Computed values

At the r²SCAN+rVV10 level, dihafnium sulfide (No. 194) shows a calculated density of 11.37 g/cm3, a decomposition energy ΔE_d (compound minus competing phases) of 116 meV per atom, an E_coh of 6.57 eV atom⁻¹ and a density of states at the Fermi level of 0.79 per eV per atom. Experiment gives it a density of 11 g/cm³ (x-ray).

According to r²SCAN+rVV10, CaSc4In2S8 (Pm) has a net spin moment of 0.00 Bohr magnetons per atom.

At the r²SCAN+U level, HgMn3O7 (P-1) shows a calculated density of 5.98 g/cm3 and a decomposition energy ΔE_d (compound minus competing phases) of 22 meV per atom.

According to r2SCAN, NiGa4N5 (No. 115) has a calculated density of 6.08 g/cm3, a decomposition energy ΔE_d (compound minus competing phases) of 117 meV per atom, an E_coh of 4.40 eV atom⁻¹ and a density of states at the Fermi level of 0.08 per eV per atom.